Q: What does PBE give for HgZnSTe (space group R3m)?
A: The volume is 28.1 Å³ per atom.

Q: What does SevenNet-l3i5 (machine-learned potential) give for NiCoSi4 (space group R-3m)?
A: The volume is 13.0 Å³ per atom.